PBEsol ΔSCF on r2SCAN+rVV10 geometries gives a Cl atom (bonded to 2 Hf of the surface) of reacted SiH3Cl (split into SiH3 (on O) and Cl (on Hf)) on clean m-HfO$_2$($\bar{1}$11) (adsorption density 0.76 nm⁻²) (remark: not checked against measurements; other products may be lower) a Cl 2p3/2 binding energy shift relative to Cl bonded to Si in gas-phase SiH$_3$Cl of -2.81 eV.
PBEsol ΔSCF on r2SCAN+rVV10 geometries gives a Cl atom (in Cl3Hf; bonded to Hf; one of 2 alike) of reacted HfCl4 (split into Cl3Hf (on O and W) and Cl (on W)) on W(110) surface with a 1/2 ML (2×1) oxygen overlayer in threefold sites (adsorption density 0.88 nm⁻²) (remark: not checked against measurements; other products may be lower) a ΔBE(Cl 2p3/2) vs. Cl bonded to Hf in HfCl$_4$(g) (adsorbate-free surface work function Φ added) of -2.32 eV.
PBEsol ΔSCF on r2SCAN+rVV10 geometries gives a Cl atom (bonded to Mo, and to Zn of the surface) of intact adsorbed MoO2Cl2 on wurtzite (B4) ZnO with a bare (10$\bar{1}$0) surface (adsorption density 0.75 nm⁻²) (remark: not checked against measurements; partly dissociated, with a bond stretched by over 18%; at best metastable, as a reacted form is lower) a Cl 2p3/2 binding energy shift relative to Cl bonded to Mo in gas-phase MoO$_2$Cl$_2$ of -2.56 eV.
PBEsol ΔSCF on r2SCAN+rVV10 geometries predicts that a Cl atom (bonded to Cl, and to Ga of the surface) of intact adsorbed Cl2 on bare GaAs(110) (coverage 0.74 per nm²) (remark: not checked against measurements; at best metastable, as a reacted form is lower; less sure, as electrons probably drifted into a level that the hole pulls down) has a Cl 2p3/2 core-electron binding energy shift (ΔCEBE) relative to Cl bound to Cl in an isolated Cl$_2$ molecule of -4.08 eV.
HSE06 ΔSCF on r2SCAN+rVV10 geometries gives a Cl atom (in Cl3Ta; bonded to Ta; accepting an H bond from O; one of 3 alike) of the adsorbed product of the step O-H* + O-TaCl4* → (O)2TaCl3* + HCl (earlier: TaCl5 binds at O-H and loses Cl as HCl) on OH-terminated amorphous Ta$_2$O$_5$ (4.7 OH nm⁻²) (adsorption density 0.79 nm⁻²) (remark: not checked against measurements; one small patch, and a learned potential made the glass; the surface is metastable, as it has a lower form; the product may have lower forms) a Cl 2p3/2 core-electron binding-energy shift relative to molecular TaCl$_5$ in the gas phase, Cl bound to Ta, mean over 5 atoms of -3.40 eV.
PBEsol ΔSCF on r2SCAN+rVV10 geometries gives a Cl atom (bonded to Si of the surface) of reacted ClF3 (split into Cl (on Si) and 3 × F (on Si)) on Si(110) slab with every first-layer Si singly terminated by H (adsorption density 0.80 nm⁻²) (remark: not checked against measurements; other products may be lower) a Cl 2p3/2 CLS relative to Cl coordinated to 3 F in an isolated ClF$_3$ molecule of -8.90 eV.
PBEsol ΔSCF on r2SCAN+rVV10 geometries gives a Cl atom (bonded to 3 Rh of the surface) of the adsorbed product of the step SiCl4 → SiCl3* + Cl* on bare (111)-oriented rhodium surface (adsorption density 1.01 nm⁻²) (remark: not checked against measurements; the product may have lower forms) a ΔBE(Cl 2p3/2) vs. Cl bonded to Si in SiCl$_4$(g) (adsorbate-free surface work function Φ added) of -2.71 eV.
PBEsol ΔSCF on r2SCAN+rVV10 geometries gives a Cl atom (bonded to Ge, and to Si of the surface) of intact adsorbed GeCl4 on clean NiSi(010) surface (indexed in Pnma with b as the shortest axis) (adsorption density 0.89 nm⁻²) (remark: not checked against measurements; the thin slab distorts; the surface is metastable, as it has a lower form; partly dissociated, with a bond stretched by over 18%; at best metastable, as a reacted form is lower) a ΔBE(Cl 2p3/2) vs. Cl bonded to Ge in GeCl$_4$(g) (adsorbate-free surface work function Φ added) of -2.66 eV.
PBEsol ΔSCF on r2SCAN+rVV10 geometries predicts that a Cl atom (bonded to Al of the surface; accepting 2 H bonds from O) of reacted SiMe3Cl (split into C3H9Si (on O) and Cl (on Al)) on hydroxylated (1$\bar{1}$02) surface of α-Al$_2$O$_3$ with OH coverages of 4.1 nm⁻² (terminal) and 4.1 nm⁻² (bridging) (adsorption density 0.82 nm⁻²) (remark: not checked against measurements; other products may be lower) has a ΔBE(Cl 2p3/2) relative to gas-phase (CH3)3SiCl (Cl bonded to Si) of -1.68 eV.
PBEsol ΔSCF on r2SCAN+rVV10 geometries predicts that a Cl atom (bonded to Mo, and to Pd of the surface; one of 2 alike) of intact adsorbed MoO2Cl2 on bare (111)-oriented palladium surface (adsorption density 0.95 nm⁻²) (remark: not checked against measurements; at best metastable, as a reacted form is lower) has a ΔBE(Cl 2p3/2) vs. Cl bonded to Mo in MoO$_2$Cl$_2$(g) (adsorbate-free surface work function Φ added) of -2.91 eV.
r2SCAN ΔSCF on r2SCAN+rVV10 geometries gives a Cl atom (bonded to P; one of 3 alike) of intact adsorbed PCl3 on Ir(111) with a quarter monolayer of O adsorbed at fcc hollows in a (2×2) pattern (adsorption density 0.98 nm⁻²) (remark: not checked against measurements; at best metastable, as a reacted form is lower) a ΔBE(Cl 2p3/2) vs. Cl bonded to P in PCl$_3$(g) (adsorbate-free surface work function Φ added) of -1.55 eV, a Cl 2p3/2 BE shift, initial-state part (adsorbate-free surface WF added, reference: Cl bonded to P in gas-phase PCl$_3$) of 0.74 eV and a Cl 2p3/2 BE shift due to final-state effects, referenced to Cl bound to P in PCl$_3$ vapor (WF of the adsorbate-free surface added to the BE) of -2.29 eV.
PBEsol ΔSCF on r2SCAN+rVV10 geometries predicts that a Cl atom (bonded to Ga of the surface) of reacted Cl2 (split into Cl (on N) and Cl (on Ga)) on pristine GaN(10$\bar{1}$0) (adsorption density 1.01 nm⁻²) (remark: not checked against measurements; other products may be lower) has a Cl 2p3/2 core-electron binding energy shift (ΔCEBE) relative to Cl bound to Cl in an isolated Cl$_2$ molecule of -4.45 eV.
r2SCAN ΔSCF on r2SCAN+rVV10 geometries predicts that a Cl atom (bonded to Ta; Cl-Ta 2.23 Å) of intact adsorbed TaCl5 on SiO$_2$(101) (α-cristobalite, 4.9 F nm⁻²) (adsorption density 0.61 nm⁻²) (remark: not checked against measurements) has a Cl 2p3/2 core-electron binding-energy shift relative to molecular TaCl$_5$ in the gas phase, Cl bound to Ta, mean over 5 atoms of 0.13 eV, a ΔBE_i(Cl 2p3/2) vs. gas-phase TaCl$_5$ (Cl bonded to Ta), mean over 5 such atoms of 0.67 eV and a core-hole screening (final-state) term of the Cl 2p3/2 shift relative to Cl bonded to Ta in gaseous TaCl$_5$, a 5-atom average of -0.54 eV.
r2SCAN ΔSCF on r2SCAN+rVV10 geometries predicts that a Cl atom (bonded to 3 Ta of the surface) of the adsorbed product of the step TaCl5 → TaCl4* + Cl* on bare (110)-oriented tantalum surface (adsorption density 0.81 nm⁻²) (remark: not checked against measurements; the product may have lower forms) has a ΔE$_B$(Cl 2p3/2) + Φ(adsorbate-free surface), relative to the average over 5 Cl bonded to Ta in gaseous TaCl$_5$ of -1.24 eV, an initial-state part of the Cl 2p3/2 shift (relative to Cl bonded to Ta in gaseous TaCl5, a mean over 5 such atoms, after adding the adsorbate-free surface's work function) of 1.27 eV and a final-state (screening) part of the Cl 2p3/2 shift (relative to Cl bonded to Ta in gaseous TaCl5, a mean over 5 such atoms, after adding the adsorbate-free surface's work function) of -2.51 eV.